- Cl_i defect in amorphous In-Ga-Zn oxide, cation ratio In:Ga:Zn = 1:1:2, site where it relaxes to chloride at q = -1, with Cl–Zn bonds of 2.29 and 2.46 Å, Fermi level at the CBM, referenced to ½Cl2: HISS (remark: a learned potential made the glass; not checked against measurements; one site in one model) formation energy (charge -1) -1.27 eV
- AlN(10-10), with one OH on each top Al and one H on each top N, after adsorbing 6.5 HF per nm², 0.93 nm² cell: HSE06//r²SCAN+rVV10 (remark: a rebuilt layer, which a real surface needn't reach; the starting surface has a lower form) shift of the vacuum level from the unmodified surface (against the potential deep in the slab) -1.44 eV
- normal In-O bond near the amorphous SiO2/amorphous InGaZnO4 interface (model 2), 0.2 Å into the amorphous SiO2 from interface 2, total charge 0, reaction: In-O + H2O → In-OH + H-O: HSE06 hybrid DFT (remark: one path at one site in one model; the bonds that change differ from those named; not checked against measurements) energy of the transition state relative to the neutral site alone and H2O in the gas 0.95 eV, energy of the final state relative to the neutral site alone and H2O in the gas 0.45 eV
- amorphous In-Zn-O with In:Zn = 5:1, O atom (bonded to 3 In; 3.32 Å from the defect) at interstitial H (charge -1; as a hydroxyl; nearest metals In at 2.7 Å, In at 2.8 Å, In at 2.8 Å, In at 2.8 Å and In at 2.9 Å): r2SCAN meta-GGA (remark: not checked against measurements; a learned potential made the glass; metals trap two of the electrons, and in HSE06 such forms are almost never as stable as charge +1; includes a lasting rearrangement of the glass; without the cell's charged background, about 0.2 eV higher per unit of positive charge; with the core hole its sign may differ) initial-state O 1s binding-energy shift (relative to its element's mean in the defect-free film) -0.33 eV, initial-state O 1s binding-energy shift (relative to the same atom without the defect) 0.22 eV
- uncovered Ru(0001) surface, reaction Hf(NMe2)4 → Hf(NMe2)3* + NMe2* (dissociative adsorption), slab model with a 1.01 nm² lateral cell: r²SCAN+rVV10 (remark: crowded by its periodic images) Bader charge of the reacting Ru atom at the transition state -0.05 e, Bader charge of the reacting Hf atom at the transition state 2.21 e, Bader charge of the reacting N atom at the transition state -1.14 e
- β-silicon nitride (#176), S at the N position, charge -2, spin 1/2, on the N site with 3 Si at a mean 1.74 Å, about C1 symmetry, nucleus: Si with 4 N at 1.71 to 1.75 Å, 3.04 Å from the atom with the most spin: PBEsol on HSE06 geometries (remark: this charge is never the stable one) net spin on the atom (in its Voronoi cell) 0.018 electrons
- amorphous In-Ga-Zn-O (In:Ga:Zn = 3:1:1), In atom (bonded to 6 O; 3.72 Å from the defect) at an O vacancy (charge 0; the missing O was bonded to 3 In; nearest metals In at 1.7 Å, In at 1.8 Å, In at 2.2 Å, In at 3.2 Å and Ga at 3.6 Å): LAK on r²SCAN geometries (remark: such values missed their lab check, which had only other elements; a learned potential made the glass) quadrupole coupling C_Q of ¹¹⁵In -275 MHz
- isolated system of one neutral sodium atom and one neutral potassium atom, lowest-lying state found, measured from the free-atom dissociation limit: scalar-relativistic r²SCAN (remark: not checked against measurements) interaction energy (0.4 Å apart) 1006.2 eV, interaction energy (0.45 Å apart) 751.1 eV, interaction energy (0.5 Å apart) 554.6 eV, interaction energy (0.6 Å apart) 313.4 eV, interaction energy (0.7 Å apart) 190.4 eV, interaction energy (0.8 Å apart) 123.8 eV
- α-cristobalite SiO2(101) with 4.9 single silanols per nm², loss peak (mostly the O-H stretch of weakly hydrogen-bonded OH bonded to Si; the higher in wavenumber of 2 such) in the infrared difference spectrum (after less before, reacting groups only, field normal to the surface, 20 cm-1 line width) of the step O-MoCl4* + H2O → O-MoCl3(OH)* + HCl (earlier: MoCl5 binds at O-H and loses Cl as HCl), 1.6 nm² cell: r²SCAN+rVV10 (remark: not checked against measurements; the product may have lower forms) infrared intensity lost (per cell, as that of one line of the same height) 9.3 km/mol
- corundum (aluminum oxide), As at the O position, q = +5, As relaxed off-site to a vacancy–interstitial-like geometry, no electron–phonon scattering, defect density 1e20 cm⁻³: r²SCAN + T-matrix and Boltzmann transport (remark: this method missed its lab check on dopants that give free carriers; the defect's scattering is probably a little low) mean phonon-defect scattering rate from the force-constant change alone (2 THz) 6.7 ns⁻¹, mean phonon-defect scattering rate from the force-constant change alone (3 THz) 240 ns⁻¹, mean phonon-defect scattering rate from the force-constant change alone (4 THz) 150 ns⁻¹, mean phonon-defect scattering rate from the force-constant change alone (6 THz) 380 ns⁻¹, mean phonon-defect scattering rate from the force-constant change alone (8 THz) 340 ns⁻¹, mean phonon-defect scattering rate from the force-constant change alone (12 THz) 310 ns⁻¹
- F_O in amorphous In-Ga oxide (In:Ga = 1:1), site: O, original coordination: 3 Ga (1.85, 1.88, 2.04 Å), Fermi level: CBM, reference states: ½F2 and ½O2: DD-PBE0 (remark: a learned potential made the glass; not checked against measurements; one site in one model) formation energy (charge -1) 1.66 eV
- gaseous Nb(NtBu)(OH)2, name: (tert-butylimido)dihydroxoniobium: B2GP-PLYP-D3(BJ)//ωB97X-D3(BJ) (remark: not checked against measurements) vertical ionization energy 7.00 eV, adiabatic ionization energy 6.61 eV, vertical electron affinity 0.59 eV, adiabatic electron affinity 0.73 eV, anion vertical detachment energy 0.76 eV
- diamond-cubic germanium, Ta on a lattice site, net charge: -1, number of unpaired electrons: 2: GGA-PBEsol (remark: from a small supercell, whose images affect the defect strongly; the host's gap nearly or wholly closes in this functional; sensitive to a small gap between the defect's levels) stretching force constant between Ta and Ge (the 4 nearest Ge) 9.8 eV/Å²
- H2O adsorbed on W(110)-(2×1)-O with 0.5 ML O in threefold hollows, adsorbed without dissociation, 0.88/nm²: r²SCAN+rVV10 shortest bond from adsorbate O to surface W 2.29 Å, largest change in O-H bond length on adsorption 0.013 Å
- isolated system of one neutral potassium atom and one neutral zirconium atom, lowest-energy spin-unrestricted solution found: scalar-relativistic r²SCAN expectation value of S² (0.25 Å apart) 8.75, expectation value of S² (0.3 Å apart) 4.02, expectation value of S² (0.35 Å apart) 3.75, expectation value of S² (0.4 Å apart) 0.78, expectation value of S² (0.45 Å apart) 0.78, expectation value of S² (0.5 Å apart) 0.78
- amorphous InGaZnO4 with 6.9 OH/nm², reaction O-H* + O-GaMe2* → (O)2GaMe* + CH4 (later ligand exchange; following O-H* + GaMe3 → O-GaMe2* + CH4; the grafted Ga is bonded to two O of the surface), slab model with a 1.16 nm² lateral cell: rev-vdW-DF2//r²SCAN+rVV10 (remark: not checked against measurements; one patch of a glass that a learned potential made; other bonds change too) reaction energy (to the separated products) 0.43 eV, reaction energy (to the adsorbed products, before desorption) 0.31 eV, desorption energy of the gaseous product 0.12 eV
- sellaite (magnesium fluoride), N at the F position: r²SCAN with HSE06 band edges (remark: a charge may not be stable; the host's gap may be too narrow) transition level above valence band (+2/+1) 2.12 eV, transition level below conduction band (+2/+1) 7.35 eV
- rhodium metal (Rh) (#225), freestanding 0.76 nm (100) film, 4 monolayers, 300 K, transport along [011]: RPBE on rescaled r²SCAN geometries (remark: not checked against measurements; functionals differ widely on its moments) ballistic conductance per width (Fermi level shifted by -0.2 eV) 20.7 G₀/nm, ballistic conductance per width (Fermi level shifted by -0.1 eV) 21.5 G₀/nm, ballistic conductance per width (Fermi level shifted by +0.1 eV) 18.7 G₀/nm, ballistic conductance per width (Fermi level shifted by +0.2 eV) 16.7 G₀/nm
- a shorted capacitor of wurtzite Al0.67Sc0.33N (0001) between Si-ended NiSi2(111) electrodes, 8 cation planes thick, ordered alloy with zigzag chains of the rarer cation, fluorite-type NiSi2 strained to fit the film, abrupt single-domain model, at the interface that the polarization points toward: r²SCAN+rVV10 (remark: not checked against measurements) areal density of contacts from the film's Sc to the electrode's Ni 1.2 per nm², shortest length of contacts from the film's Sc to the electrode's Ni 2.94 Å, mean length of contacts from the film's Sc to the electrode's Ni 2.94 Å
- B at the Σ11 symmetric tilt grain boundary of bcc Mo with boundary plane (332) and tilt axis [1-10], solute concentration at the boundary of 1 atom/0.93 nm²: GGA-PBEsol (remark: only its sign in r2SCAN was checked against measurements) Rice-Wang change in the work of separation per solute atom (negative if embrittling) (solute at its most stable site on either fracture surface) 0.28 eV
- MoSe2/WSe2/MoSe2 trilayer with AbA BcB CaC stacking (bottom to top), bottom-up stacking notation, uppercase anions, strained into a commensurate 1×1 cell: DFT-LDA (remark: not checked against measurements) calculated band gap 1.0 eV
- the gas-phase dissociative ionization e⁻ + TaCl2Br2 → TaCl2Br⁺ + Br + 2 e⁻: CCSD(T)//ωB97X-D3(BJ) (remark: not checked against measurements) thermochemical threshold energy at 0 K 11.12 eV
- conversion of adsorbed AlH(CH3)2 and adsorbed IrF6 into adsorbed AlH(CH3)2F and adsorbed IrF5 on Al/Ir-terminated IrAl(110): optB88-vdW//rev-vdW-DF2 (remark: this method puts whole depositions too far uphill; a bond is so stretched that an adsorbate may be little more than its pieces; the surface itself rearranges) reaction energy (each species adsorbed separately) -2.92 eV
- a-SiOCN (11 at.% H, Si40O40N18C10H14 supercell), reaction Si-O + HF → Si-F + H-O of one molecule with one Si-O bond, scission of a representative 1.62 Å bond, with 3 O and 1 N around the attacked silicon and 2 Si subtending 120° at the leaving oxygen: r²SCAN+rVV10 (remark: barely checked against measurements; the glass is a bond-switching model; probably about 0.2 eV too low, to judge by coupled cluster on molecules; the attacked bond doesn't fully break; a higher saddle may lie on the way) transition-state energy (relative to the free gas and the empty glass) 1.06 eV, activation barrier (from the molecule's lowest state beside the bond) 1.55 eV
- Si0.5Ge0.5(100)-(2×1), with one H on each dimer atom, etch step (*Ge)(*GeH)(*Si)Si(OH) + H2O(g) + H2O(g) → (*Ge)(*GeH)Si(OH)2 + *SiH + H2O(g) (H2O breaking the Si-Si back bond, with a second H2O as the proton's relay), at the Si that starts bonded to O at 1.66, Si at 2.36, Ge at 2.41 and Ge at 2.47 Å, whose 2.36 Å bond breaks, 1.22 nm² cell: RPBE//r²SCAN+rVV10 (remark: not checked against measurements; one random arrangement of the alloy) co-adsorption energy of both molecules before reaction (negative if bound) -0.21 eV, reaction energy (from the separated reactants to the separated products) 0.02 eV, reaction energy (from the separated reactants to the separated products, at the best site found) -0.03 eV, reaction energy (from the separated reactants to the adsorbed products, before desorption) 0.08 eV, desorption energy of the gaseous product -0.06 eV
- gaseous CoCl, name: cobalt monochloride: binary-encounter-Bethe (BEB) theory on Hartree-Fock orbitals with an ωB97M-V threshold (remark: not checked against measurements; its ionization threshold is unsure; Hartree-Fock's electronic state may differ from DFT's) total electron-impact ionization cross section at 70 eV 6.58 Å², total electron-impact ionization cross section at 100 eV 6.34 Å², total electron-impact ionization cross section at 200 eV 5.12 Å², total electron-impact ionization cross section at 500 eV 3.16 Å², total electron-impact ionization cross section at 1000 eV 1.98 Å²
- O_i defect in amorphous In-Ga-Zn oxide, cation ratio In:Ga:Zn = 4:1:1, site-averaged: r2SCAN meta-GGA (remark: a learned potential made the glass; not checked against measurements, and a related check on crystals missed; the RPA puts such levels lower in energy) transition level below conduction band (0/-2) 0.57 eV
- rock-salt titanium monocarbide (#225), Zr at the Ti position: GGA-PBEsol (remark: not checked against measurements) isotropic principal value of the elastic dipole (positive if it expands the crystal) 10.3 eV
- c-silicon, Sb–vacancy pair (E center), charge -1, atom: Si with 3 Si at 2.34 to 2.39 Å and 1 Sb at 2.83 Å, 2.3 Å from the defect: r²SCAN ΔSCF (remark: such values missed their lab check; the ground state's spin is unsure; one k-point can split like atoms by about 0.3 eV; the frozen core may make Si's shifts 10 to 20% too large) core-level Si 2p binding-energy shift (relative to the perfect crystal) -0.73 eV, initial-state part of the Si 2p shift (relative to the perfect crystal) -0.41 eV, final-state (screening) part of the Si 2p shift (relative to the perfect crystal) -0.32 eV
- AbbA CbA-stacked antiparallel heterobilayer of PtS2 on GaS, bottom-up stacking notation, uppercase anions, strained into a commensurate 1×1 cell: optB86b-vdW (remark: not checked against measurements; sensitive to the choice of valence shells) energy relative to AbbA BaC stacking -8.59 meV per unit cell, interlayer spacing between the facing atomic planes 2.932 Å
- GaF2(CO) + F⁻ channel of DEA to gaseous GaF3(CO): r²SCAN-D4//ωB97X-D3(BJ) (remark: not checked against measurements) thermochemical threshold energy at 0 K 2.07 eV
- reaction WF6* + Si* → WF5* + SiF* on Si-terminated tetragonal WSi2(112): rev-vdW-DF2 (remark: this method puts whole depositions too far uphill; the surface itself rearranges) reaction energy (each species adsorbed separately) -0.63 eV